1. LuHfTaO6 in Pc: r²SCAN magnetic moment per atom 0.00 μB/atom
2. Co₂NbTi₅ in P4̄m2, No. 115: GGA-PBE density ρ 6.18 g/cc, energy above the convex hull of competing phases 78 meV per atom, cohesive energy (E_coh) 5.57 eV atom⁻¹, density of states at the Fermi level 1.57 per eV per atom
3. SrO₂H₂ in P3̄m1, No. 164: HSE computed VBM–CBM gap 5.63 eV
4. thiospinel Zr₂CuS₄: r2SCAN+rVV10 magnetic moment per atom 0.00 μB/atom
5. HgRbCl₃ in P4/mbm, No. 127: r²SCAN formation energy -1.39 eV atom⁻¹
6. CaFeNi2B2 in P6/mmm: r²SCAN formation energy -0.26 eV atom⁻¹
7. RuTa₂B₂ in I4/mmm, No. 139: r²SCAN magnetic moment per atom 0.00 μB/atom
8. AlLi₇Si in P3m1, No. 156: GGA-PBE density ρ 1.21 g/cc, energy above the convex hull of competing phases 29 meV per atom, cohesive energy (E_coh) 2.29 eV atom⁻¹, density of states at the Fermi level 0.31 per eV per atom
9. Fe2ScNbO6 in P1: r2SCAN+U density ρ 5.03 g/cc, energy above the convex hull of competing phases 25 meV per atom
10. Li6Co3I14 in P-1: r2SCAN+rVV10 volume 29.3 A^3/atom
11. SnZnCa in P6₃/mmc, No. 194: HSE computed VBM–CBM gap 0.00 eV
12. CuCsSe in Cmcm, No. 63: r²SCAN decomposition energy for Se(s) loss 1.27 eV per Se atom, first-step mass loss due to Se release 9.6 %
13. MgCuAs in P4/nmm: the RPA on formation and cohesion (on PBEsol's orbitals) (remark: from grey As) RPA formation energy -0.45 eV atom⁻¹
14. VTl₃O₄ in I4̄2m, No. 121: r²SCAN volume 19.5 A^3/atom
15. ScCoSb in Pnma: r²SCAN density ρ 6.93 g/cc, energy above the convex hull of competing phases 98 meV per atom, cohesive energy (E_coh) 4.42 eV atom⁻¹, density of states at the Fermi level 0.15 per eV per atom
16. MoSBr in F4̄3m, No. 216: GGA-PBE volume 21.3 A^3/atom